HSE06 run on ZrB2O4F2 in Fmm2, no. 42 finished: net magnetic moment μ = 0.00 μ_B/atom
r2SCAN run on LuRu2Sb in Fm-3m, no. 225 finished: net magnetic moment μ = 0.00 μ_B/atom
PBEsol run on La5ThTl2 in P4/mmm, no. 123 finished: net magnetic moment μ = 0.00 μ_B/atom
r2SCAN+rVV10 run on SbSeBr in P3m1 finished: net magnetic moment μ = 0.00 μ_B/atom
optB88-vdW run on Ge2BrCl3 in P21 finished: net magnetic moment μ = 0.00 μ_B/atom
r2SCAN run on Cs2Cu2SnS4 in Fddd, no. 70 finished: net magnetic moment μ = 0.00 μ_B/atom
r2SCAN+rVV10 run on KBaPS4 in Pnma, no. 62 finished: net magnetic moment μ = 0.00 μ_B/atom
r2SCAN run on tristrontium tungstate (Sr3WO6) in R-3, no. 148 finished: net magnetic moment μ = 0.00 μ_B/atom